Calculated properties

Formula  Symmetry  System  Method  Result
Ta  No. 229  osmium diffusion by exchange with a vacancy, substituting for Ta, as a complex with a vacant Ta site  r²SCAN  Q$_{B}$(Os, TS) from Bader charge analysis -1.59 e; magnetic moment of Os at the transition state 0 Bohr magnetons; saddle-point relaxation volume -11.2 Å³; d$_{min}$(Os-Ta) at the TS 2.72 angstrom
MoP  No. 187  osmium in an interstitial position (Os$_\text{i}$)  r²SCAN  q$_{Bader}$(Os) -0.85 e; local magnetic moment on Os 0 Bohr magnetons; trace of the relaxation volume tensor 23.5 Å³; minimum Os-P distance 2.15 angstrom; minimum Os-Mo distance 2.62 angstrom